Formula	Symmetry	Functional	Unit cell dimension a [angstrom]	b-axis length [angstrom]	c lattice constant [angstrom]	Crystallographic density D_x [g/cm3]	Mean nearest-neighbour (NN) spacing [angstrom]	Minimum distance from Cu to its nearest neighbors [angstrom]
InCuAsCl	No. 24	DFT (PBEsol)	5.843	6.097	10.82	4.974	2.410	2.326